DFT results

r²SCAN+SOC predicts that the (100) surface of Hf2IrSi2 (space group Immm) (7.5 Å film) has an electron work function of 4.40 eV.
MS0 gives BaAu2Al3(110) (space group C2/m, #12) (8.4 Å thick film) an average DOS within approximately ±0.2 eV of the Fermi level of 0.468 states/eV per atom.
PET-OMAD-S (machine-learned potential) gives Ag3Au5Sn (space group Imm2, #44) a heat of formation of -0.05 eV atom⁻¹.
r²SCAN+D3(BJ)-ATM+SOC gives a neutral Ti vacancy in Ti6PdSn (space group Pm-3) (32-atom cell) an average DOS within approximately ±0.4 eV of the Fermi level of 1.200 states/eV per atom.
r²SCAN+SOC gives PtPd9Ag2 (space group P4/mmm) an average DOS within approximately ±0.4 eV of the Fermi level of 1.210 states/eV per atom.
PBEsol+SOC predicts that W substituting for Ta in LiCu2TaSe4 (space group P-42m) (1 in 4) has a total spin moment per cell of 0.935 μ_B, a maximum local spin moment of 0.490 μ_B and a maximum absolute local orbital moment of 0.022 μ_B.
r²SCAN predicts that Ba2MgAsSb (space group Cmc21, #36) has an effective mass of electrons of 0.39 m0.
r²SCAN gives the neutral V_Mg defect (site 5 of 5) in Mg14InBi (space group P4/mmm, #123) (32-atom host supercell) an average DOS within approximately ±0.4 eV of the Fermi level of 0.387 states/eV per atom.
HSE06 predicts that Zr3MnAl3Si2(10-10) (space group P-62m, #189) (11.4 Å thick film) has an electron work function of 3.65 eV.
LDA gives the Pb_Ga defect in chromium gallium carbide MAX phase (1 of 8 replaced) an average DOS within approximately ±0.4 eV of the Fermi level of 1.064 states/eV per atom, a total spin moment per cell of 0.020 μ_B and a maximum local spin moment of 0.103 μ_B.
HSE12+SOC predicts that Y2PbTe4 (space group C2/m, #12) has an effective mass of electrons of 0.27 m0.
HSE06 gives GaAl2NP2 (space group Imm2, #44) a computed VBM–CBM gap of 1.27 eV.
SCAN+rVV10 gives the neutral V_Pt defect in Hf6PtSn (space group Pm-3, #200) (32-atom cell, μi = μi(pure element)) (remark: doubtful: it includes the strain energy of another functional's geometry) an E_form of 5.74 eV.
r²SCAN+D3(BJ)-ATM+SOC gives a neutral P-on-B antisite in InBPAs (space group Pmm2) (32-atom cell) an average DOS within approximately ±0.4 eV of the Fermi level of 0.117 states/eV per atom.
r²SCAN predicts that CaRh4As3 (space group P4/mmm, #123) has an a of 4.088 Å and a lattice parameter c of 8.106 Å.
PBEsol gives a neutral Ca-on-In antisite in Ca4Zn3In (space group I4/mmm) (32-atom cell, from the pure elements) (remark: doubtful) an E_form of 1.68 eV.